Relaxed structures from a DFT study of Fe on Ge's site at the perfect screw dislocation in Ge (Fd-3m)

They can include metastable forms and reference structures, such as a clean host or a free molecule. Learned potentials proposed many of the starting structures, and made any amorphous part.

The defect in the dipole's cell (FeGe575, net moment 2 μB), relaxed in r2SCAN:
576
Lattice="21.2816 -19.7002 2.0054 20.7081 19.7002 -2.014 0 0 16.0607" pbc="T T T"
Ge 30.174 10.248 -0.996
Ge 27.842 9.471 -0.762
Ge 13.864 6.912 -0.664
Ge 13.865 9.374 -0.729
Ge 25.526 6.192 -0.557
Ge 16.185 10.21 -0.585
Ge 23.175 10.284 -0.563
Ge 25.485 13.587 -0.601
Ge 18.555 6.14 -0.49
Ge 20.87 6.982 -0.477
Ge 20.857 9.443 -0.521
Ge 16.177 12.671 -0.545
Ge 23.164 12.746 -0.509
Ge 18.493 13.509 -0.467
Ge 18.59 3.682 -0.345
Ge 18.461 15.968 -0.322
Ge 20.771 16.822 -0.305
Ge 14.192 -0.473 0.047
Ge 16.45 0.381 -0.036
Ge 40.795 0.398 0.02
Ge 20.713 19.278 -0.045
Ge 5.836 0.47 0.088
Ge 30.078 0.516 0.289
Ge 14.118 -2.938 0.372
Ge 5.715 2.919 0.373
Ge 36.071 3.619 0.411
Ge 28.011 -2.834 0.478
Ge 33.759 2.746 0.538
Ge 8.047 3.671 0.627
Ge 11.827 -6.296 0.749
Ge 11.837 -3.876 0.668
Ge 8.046 6.151 0.726
Ge 30.442 -7 0.845
Ge 31.356 6.962 0.889
Ge 10.356 9.424 0.995
Ge 31.36 9.426 0.959
Ge 9.473 -6.989 1.089
Ge 10.359 6.956 1.082
Ge 32.753 -6.192 1.193
Ge 29.011 6.249 1.231
Ge 12.687 10.212 1.232
Ge 29.009 3.818 1.316
Ge 26.679 10.286 1.293
Ge 32.554 -3.744 1.421
Ge 7.061 -2.777 1.443
Ge 12.754 2.801 1.399
Ge 15.05 6.114 1.392
Ge 17.359 9.406 1.44
Ge 24.351 9.469 1.427
Ge 26.674 12.755 1.353
Ge 14.999 13.493 1.448
Ge 15.071 3.65 1.546
Ge 22.045 6.167 1.538
Ge 17.371 6.946 1.49
Ge 24.361 7.009 1.461
Ge 19.677 10.245 1.486
Ge 19.663 12.704 1.533
Ge 21.978 13.546 1.523
Ge 4.745 -3.644 1.569
Ge 26.717 2.912 1.59
Ge 34.952 -2.958 1.664
Ge 10.754 -0.567 1.673
Ge 19.766 2.858 1.699
Ge 22.073 3.707 1.677
Ge 21.941 16.004 1.671
Ge 34.935 -0.504 1.934
Ge 26.65 0.451 1.915
Ge 17.545 -0.452 2.033
Ge 24.392 -0.403 1.988
Ge 2.289 0.439 1.994
Ge 12.971 0.372 1.961
Ge 19.847 0.403 1.979
Ge 37.268 0.36 2.015
Ge 6.972 -0.342 2.118
Ge 20.033 -16.845 2.284
Ge 22.341 -15.989 2.301
Ge 22.251 -3.7 2.295
Ge 17.6 -2.91 2.274
Ge 24.565 -2.849 2.332
Ge 22.318 -13.53 2.434
Ge 19.957 -7.001 2.433
Ge 22.272 -6.157 2.438
Ge 15.291 -3.755 2.381
Ge 37.246 2.814 2.371
Ge 4.546 3.743 2.387
Ge 17.656 -12.768 2.48
Ge 24.634 -12.69 2.507
Ge 17.649 -10.305 2.529
Ge 24.631 -10.229 2.535
Ge 19.967 -9.462 2.481
Ge 15.302 -6.213 2.522
Ge 29.372 -3.636 2.469
Ge 15.336 -13.612 2.576
Ge 26.943 -6.931 2.59
Ge 10.624 -2.893 2.615
Ge 12.986 -9.5 2.74
Ge 26.948 -9.386 2.669
Ge 12.989 -7.048 2.743
Ge 32.559 3.629 2.676
Ge 29.267 -6.1 2.764
Ge 9.201 3.007 2.76
Ge 32.55 6.101 2.816
Ge 30.175 0.489 2.956
Ge 9.102 0.598 3.046
Ge 30.177 10.262 3.024
Ge 33.962 -7.029 3.218
Ge 8.298 -6.132 3.167
Ge 30.231 2.932 3.23
Ge 11.549 6.119 3.161
Ge 8.314 -3.657 3.286
Ge 11.553 3.646 3.31
Ge 27.853 7.008 3.293
Ge 13.859 9.41 3.286
Ge 27.848 9.471 3.277
Fe 31.479 -2.811 3.367
Ge 13.87 6.941 3.357
Ge 16.186 10.222 3.43
Ge 23.171 10.277 3.449
Ge 25.481 13.576 3.401
Ge 18.548 6.132 3.521
Ge 25.529 6.195 3.465
Ge 20.865 6.976 3.533
Ge 20.853 9.436 3.49
Ge 16.173 12.682 3.465
Ge 23.162 12.737 3.501
Ge 18.489 13.519 3.549
Ge 36.254 -3.747 3.612
Ge 3.538 -2.838 3.638
Ge 16.265 2.821 3.612
Ge 25.552 3.736 3.593
Ge 38.569 -2.908 3.703
Ge 23.246 2.89 3.705
Ge 18.578 3.672 3.665
Ge 18.456 15.979 3.694
Ge 20.765 16.827 3.715
Ge 28.001 -0.353 3.853
Ge 38.529 -0.45 3.955
Ge 3.377 -0.393 3.99
Ge 21.016 -0.421 4.016
Ge 16.311 0.373 3.985
Ge 23.302 0.434 3.984
Ge 40.832 0.403 4
Ge 20.691 19.281 3.998
Ge 13.991 -0.488 4.096
Ge 33.925 0.369 4.074
Ge 5.636 0.459 4.069
Ge 23.523 -16.807 4.279
Ge 18.854 -16.034 4.327
Ge 18.773 -3.731 4.297
Ge 21.082 -2.877 4.269
Ge 18.793 -6.189 4.435
Ge 25.831 -3.649 4.375
Ge 14.114 -2.938 4.385
Ge 5.714 2.924 4.39
Ge 36.067 3.644 4.445
Ge 18.831 -13.571 4.466
Ge 25.812 -13.498 4.516
Ge 21.149 -12.723 4.452
Ge 21.143 -10.261 4.491
Ge 23.464 -9.417 4.528
Ge 16.478 -7.03 4.516
Ge 23.459 -6.954 4.47
Ge 28.201 -2.789 4.451
Ge 31.776 -0.68 4.508
Ge 14.168 -12.791 4.633
Ge 16.481 -9.49 4.553
Ge 25.784 -6.112 4.561
Ge 11.78 -3.689 4.644
Ge 33.747 2.804 4.605
Ge 28.134 -12.675 4.687
Ge 14.166 -10.334 4.697
Ge 28.137 -10.214 4.695
Ge 7.993 3.865 4.68
Ge 30.467 -6.934 4.84
Ge 11.781 -6.169 4.75
Ge 8.004 6.287 4.755
Ge 30.463 -9.408 4.939
Ge 31.362 6.944 4.892
Ge 31.359 9.413 4.967
Ge 10.362 9.452 5.001
Ge 9.466 -6.97 5.114
Ge 10.357 6.985 5.085
Ge 32.798 -6.146 5.161
Ge 32.841 -3.665 5.209
Ge 29.052 6.13 5.245
Ge 12.68 10.263 5.247
Ge 26.66 10.309 5.303
Ge 7.07 -2.817 5.423
Ge 12.764 2.762 5.446
Ge 29.065 3.644 5.35
Ge 15.049 6.096 5.402
Ge 24.344 9.469 5.442
Ge 26.656 12.767 5.371
Ge 17.37 6.94 5.504
Ge 24.352 7.009 5.475
Ge 17.36 9.403 5.452
Ge 19.679 10.243 5.498
Ge 19.668 12.705 5.543
Ge 15.007 13.502 5.467
Ge 21.985 13.549 5.535
Ge 4.751 -3.663 5.569
Ge 35.139 -2.911 5.648
Ge 26.728 2.908 5.602
Ge 15.08 3.627 5.564
Ge 22.037 6.17 5.551
Ge 9.07 0.553 5.688
Ge 19.758 2.859 5.708
Ge 22.065 3.711 5.685
Ge 21.953 16.01 5.682
Ge 26.859 0.459 5.885
Ge 17.54 -0.455 5.995
Ge 35.208 -0.451 5.961
Ge 6.855 -0.388 5.982
Ge 24.536 -0.393 5.992
Ge 19.824 0.403 5.963
Ge 37.459 0.397 6.03
Ge 12.853 0.326 6.125
Ge 2.285 0.436 6.061
Ge 20.047 -16.842 6.291
Ge 22.354 -15.993 6.31
Ge 22.286 -3.689 6.296
Ge 17.592 -2.91 6.277
Ge 24.616 -2.841 6.331
Ge 22.33 -13.533 6.446
Ge 15.286 -3.76 6.398
Ge 37.29 2.836 6.377
Ge 4.542 3.741 6.399
Ge 17.66 -12.755 6.5
Ge 24.645 -12.689 6.521
Ge 17.654 -10.294 6.546
Ge 19.973 -9.452 6.499
Ge 19.966 -6.992 6.451
Ge 15.302 -6.218 6.528
Ge 22.285 -6.148 6.455
Ge 15.341 -13.595 6.605
Ge 24.639 -10.229 6.551
Ge 26.963 -6.944 6.61
Ge 29.322 -3.646 6.646
Ge 9.201 2.878 6.625
Ge 12.98 -9.499 6.723
Ge 26.964 -9.411 6.682
Ge 12.98 -7.037 6.706
Ge 32.513 3.64 6.736
Ge 29.286 -6.118 6.794
Ge 10.623 -3.021 6.778
Ge 32.529 6.114 6.844
Ge 30.174 10.248 7.031
Ge 10.724 -0.611 7.06
Ge 31.749 -0.592 7.082
Ge 33.951 -6.96 7.246
Ge 8.276 -6.128 7.192
Ge 31.673 -3.015 7.241
Ge 11.527 6.119 7.163
Ge 8.271 -3.658 7.334
Ge 11.512 3.643 7.288
Ge 27.842 7.018 7.252
Ge 13.861 9.389 7.278
Ge 27.841 9.472 7.258
Ge 30.204 2.874 7.401
Ge 13.862 6.923 7.352
Ge 16.183 10.213 7.442
Ge 25.483 13.587 7.429
Ge 18.554 6.141 7.539
Ge 25.528 6.188 7.468
Ge 20.855 9.444 7.509
Ge 23.174 10.285 7.467
Ge 16.178 12.674 7.479
Ge 23.161 12.747 7.522
Ge 36.29 -3.745 7.642
Ge 3.559 -2.843 7.643
Ge 16.283 2.828 7.637
Ge 25.547 3.73 7.605
Ge 20.87 6.983 7.552
Ge 18.495 13.511 7.561
Ge 38.588 -2.901 7.741
Ge 23.238 2.888 7.708
Ge 18.589 3.682 7.684
Ge 18.476 15.969 7.713
Ge 20.78 16.823 7.731
Ge 33.888 0.341 7.931
Ge 23.293 0.429 7.944
Ge 3.517 -0.394 8.012
Ge 20.99 -0.422 7.999
Ge 27.869 -0.386 8.03
Ge 38.538 -0.449 8.025
Ge 16.449 0.381 7.991
Ge 40.818 0.409 8.047
Ge 20.718 19.278 7.988
Ge 14.191 -0.474 8.075
Ge 5.835 0.47 8.117
Ge 23.516 -16.806 8.305
Ge 18.883 -16.011 8.337
Ge 18.773 -3.724 8.3
Ge 21.085 -2.876 8.267
Ge 18.785 -6.184 8.447
Ge 25.771 -3.661 8.417
Ge 14.116 -2.938 8.399
Ge 30.071 0.566 8.387
Ge 5.714 2.919 8.403
Ge 36.084 3.636 8.445
Ge 18.848 -13.556 8.478
Ge 25.812 -13.501 8.541
Ge 21.161 -12.715 8.462
Ge 21.149 -10.258 8.504
Ge 23.466 -9.417 8.542
Ge 16.469 -7.028 8.532
Ge 23.459 -6.958 8.487
Ge 16.476 -9.488 8.569
Ge 25.779 -6.122 8.575
Ge 28.092 -2.817 8.551
Ge 33.773 2.771 8.582
Ge 14.153 -12.773 8.654
Ge 14.149 -10.305 8.71
Ge 28.129 -10.209 8.744
Ge 11.836 -3.876 8.696
Ge 8.047 3.67 8.656
Ge 28.125 -12.663 8.755
Ge 11.826 -6.297 8.778
Ge 8.046 6.149 8.755
Ge 30.465 -6.963 8.878
Ge 31.353 6.972 8.919
Ge 30.464 -9.431 8.965
Ge 10.357 9.421 9.025
Ge 31.36 9.433 8.989
Ge 9.472 -6.989 9.117
Ge 10.359 6.953 9.11
Ge 32.78 -6.163 9.247
Ge 28.991 3.863 9.34
Ge 28.999 6.281 9.255
Ge 12.695 10.19 9.255
Ge 26.679 10.284 9.319
Ge 32.786 -3.692 9.379
Ge 12.752 2.801 9.426
Ge 15.046 6.117 9.413
Ge 26.674 12.754 9.382
Ge 7.056 -2.778 9.474
Ge 17.369 6.946 9.518
Ge 24.361 7.008 9.487
Ge 17.355 9.407 9.47
Ge 24.351 9.468 9.455
Ge 19.674 10.245 9.516
Ge 15.007 13.483 9.48
Ge 4.74 -3.645 9.601
Ge 26.713 2.919 9.62
Ge 15.07 3.652 9.57
Ge 22.045 6.166 9.565
Ge 19.658 12.705 9.566
Ge 21.974 13.545 9.556
Ge 35.111 -2.934 9.652
Ge 10.753 -0.567 9.703
Ge 19.765 2.857 9.726
Ge 22.073 3.705 9.702
Ge 21.934 16.002 9.713
Ge 26.635 0.455 9.938
Ge 35.004 -0.484 9.952
Ge 24.378 -0.398 10.017
Ge 2.292 0.437 10.026
Ge 12.971 0.371 9.988
Ge 19.847 0.402 10.004
Ge 37.316 0.378 10.041
Ge 17.544 -0.451 10.059
Ge 6.969 -0.343 10.148
Ge 20.045 -16.836 10.313
Ge 22.35 -15.983 10.331
Ge 22.242 -3.699 10.317
Ge 17.602 -2.909 10.295
Ge 15.293 -3.754 10.406
Ge 24.547 -2.845 10.352
Ge 37.263 2.827 10.4
Ge 4.545 3.738 10.417
Ge 22.324 -13.525 10.464
Ge 17.663 -12.76 10.511
Ge 24.638 -12.685 10.537
Ge 19.969 -9.458 10.511
Ge 19.958 -6.999 10.462
Ge 22.272 -6.156 10.467
Ge 15.343 -13.599 10.609
Ge 17.652 -10.3 10.559
Ge 24.636 -10.224 10.567
Ge 26.957 -6.921 10.633
Ge 15.302 -6.211 10.551
Ge 10.624 -2.894 10.644
Ge 26.952 -9.379 10.704
Ge 29.314 -3.65 10.693
Ge 32.552 3.645 10.712
Ge 12.987 -9.496 10.77
Ge 12.989 -7.045 10.772
Ge 29.294 -6.124 10.822
Ge 9.199 3.004 10.79
Ge 32.548 6.113 10.846
Ge 30.088 0.608 11.002
Ge 9.1 0.595 11.077
Ge 30.177 10.265 11.055
Ge 33.98 -7.06 11.248
Ge 8.298 -6.133 11.197
Ge 11.548 6.112 11.19
Ge 8.313 -3.657 11.315
Ge 30.199 3.016 11.266
Ge 11.552 3.641 11.338
Ge 27.847 7.02 11.326
Ge 13.861 9.394 11.319
Ge 27.846 9.479 11.31
Ge 31.616 -2.888 11.389
Ge 13.871 6.929 11.386
Ge 25.482 13.571 11.432
Ge 25.525 6.2 11.495
Ge 20.852 9.435 11.52
Ge 16.183 10.216 11.465
Ge 23.172 10.274 11.479
Ge 16.168 12.677 11.505
Ge 23.161 12.735 11.532
Ge 16.264 2.824 11.64
Ge 25.544 3.742 11.622
Ge 18.546 6.132 11.55
Ge 20.864 6.974 11.562
Ge 18.483 13.516 11.586
Ge 36.278 -3.76 11.652
Ge 38.583 -2.912 11.745
Ge 3.533 -2.842 11.675
Ge 23.239 2.893 11.735
Ge 18.579 3.671 11.694
Ge 18.434 15.975 11.749
Ge 20.749 16.823 11.761
Ge 27.957 -0.34 11.898
Ge 38.538 -0.454 11.991
Ge 3.374 -0.397 12.025
Ge 21.006 -0.421 12.044
Ge 16.311 0.374 12.013
Ge 23.288 0.439 12.013
Ge 40.837 0.401 12.035
Ge 20.684 19.277 12.037
Ge 13.992 -0.487 12.124
Ge 33.966 0.371 12.073
Ge 5.633 0.454 12.102
Ge 23.522 -16.81 12.31
Ge 18.763 -3.73 12.322
Ge 21.067 -2.877 12.29
Ge 31.75 -0.572 12.35
Ge 18.867 -16.026 12.357
Ge 25.736 -3.645 12.425
Ge 14.117 -2.937 12.413
Ge 5.71 2.918 12.421
Ge 18.837 -13.566 12.496
Ge 25.807 -13.506 12.547
Ge 21.152 -12.721 12.482
Ge 21.142 -10.26 12.521
Ge 16.476 -7.029 12.546
Ge 23.451 -6.957 12.501
Ge 18.79 -6.189 12.463
Ge 28.048 -2.781 12.531
Ge 36.07 3.644 12.471
Ge 16.481 -9.488 12.583
Ge 23.46 -9.419 12.558
Ge 25.769 -6.112 12.592
Ge 33.752 2.8 12.622
Ge 14.169 -12.785 12.664
Ge 28.128 -12.69 12.718
Ge 14.166 -10.33 12.728
Ge 28.127 -10.233 12.727
Ge 11.782 -3.688 12.673
Ge 7.989 3.855 12.712
Ge 11.782 -6.167 12.78
Ge 7.998 6.274 12.786
Ge 30.458 -6.99 12.9
Ge 31.359 6.95 12.924
Ge 30.454 -9.45 12.979
Ge 10.358 9.421 13.04
Ge 31.358 9.417 12.999
Ge 9.467 -6.968 13.145
Ge 10.353 6.962 13.119
Ge 32.813 -6.305 13.234
Ge 32.813 -3.888 13.328
Ge 29.044 6.151 13.286
Ge 12.685 10.203 13.299
Ge 26.662 10.308 13.34
Ge 29.047 3.674 13.395
Ge 15.049 6.094 13.437
Ge 26.657 12.766 13.405
Ge 7.072 -2.82 13.454
Ge 12.764 2.761 13.477
Ge 17.37 6.937 13.536
Ge 24.351 7.01 13.508
Ge 17.36 9.4 13.485
Ge 24.344 9.47 13.474
Ge 19.68 10.241 13.529
Ge 14.991 13.485 13.511
Ge 4.753 -3.666 13.601
Ge 26.714 2.921 13.636
Ge 15.081 3.625 13.596
Ge 22.036 6.171 13.582
Ge 19.668 12.702 13.577
Ge 21.985 13.547 13.566
Ge 35.087 -2.946 13.655
Ge 9.07 0.549 13.72
Ge 19.756 2.86 13.739
Ge 22.063 3.712 13.718
Ge 21.953 16.008 13.715
Ge 26.828 0.474 13.927
Ge 17.538 -0.453 14.027
Ge 35.176 -0.483 13.987
Ge 6.855 -0.391 14.013
Ge 24.51 -0.389 14.027
Ge 19.822 0.404 13.996
Ge 2.28 0.431 14.096
Ge 37.435 0.371 14.058
Ge 12.855 0.325 14.156
Ge 20.048 -16.845 14.323
Ge 22.353 -15.997 14.342
Ge 22.235 -3.692 14.332
Ge 17.592 -2.909 14.308
Ge 15.286 -3.759 14.429
Ge 24.54 -2.839 14.369
Ge 37.277 2.816 14.404
Ge 4.537 3.733 14.431
Ge 22.327 -13.537 14.477
Ge 17.66 -12.756 14.529
Ge 19.969 -9.455 14.529
Ge 19.957 -6.996 14.481
Ge 22.272 -6.151 14.483
Ge 15.342 -13.595 14.635
Ge 24.641 -12.696 14.551
Ge 17.651 -10.296 14.576
Ge 24.63 -10.238 14.58
Ge 26.944 -6.959 14.636
Ge 15.302 -6.217 14.559
Ge 29.253 -3.663 14.649
Ge 26.954 -9.424 14.711
Ge 12.98 -7.036 14.737
Ge 9.201 2.874 14.658
Ge 12.98 -9.496 14.755
Ge 29.264 -6.137 14.829
Ge 10.627 -3.022 14.808
Ge 32.511 3.631 14.756
Ge 32.526 6.107 14.87
Ge 31.723 -0.655 14.985
Ge 10.726 -0.613 15.091
Ge 8.278 -6.129 15.224
Ge 11.528 6.111 15.199
Ge 33.961 -7.044 15.306
Ge 31.6 -3.07 15.257
Ge 11.512 3.637 15.323
Ge 27.844 7.016 15.299
Ge 8.275 -3.659 15.365
Ge 30.204 2.852 15.416
Ge 25.543 3.735 15.643
Ge 36.19 -3.76 15.697
Ge 3.561 -2.844 15.674
Ge 16.284 2.828 15.671
Ge 23.235 2.891 15.743
Ge 38.52 -2.915 15.791
Ge 33.837 0.304 15.94
Ge 3.518 -0.395 16.044
Ge 20.986 -0.421 16.036
Ge 23.287 0.433 15.985
Ge 38.506 -0.46 16.064
Ge 27.85 -0.394 16.05
Ge 23.511 -16.811 16.338
Ge 18.762 -3.725 16.34
Ge 21.071 -2.875 16.312
Ge 18.872 -16.025 16.367
Ge 25.711 -3.679 16.424
Ge 18.84 -13.567 16.508
Ge 21.153 -12.725 16.492
Ge 21.141 -10.267 16.534
Ge 23.442 -6.97 16.514
Ge 18.783 -6.186 16.479
Ge 25.805 -13.51 16.572
Ge 16.475 -9.49 16.6
Ge 23.457 -9.427 16.571
Ge 16.467 -7.03 16.564
Ge 25.758 -6.136 16.598
Ge 14.15 -12.778 16.683
Ge 14.147 -10.309 16.741
Ge 28.117 -12.677 16.784
Ge 28.117 -10.227 16.771
Ge 30.449 -9.458 16.994
